Computed values

## N2 O1 Si2, (110) slab, ca. 14 Å thick
PBEsol+D3 results
E_vac − E_CBM: 3.0 eV